Compound, Symmetry, Method, Calculated energy band gap [eV]
InPS, P213, HSE06, 1.3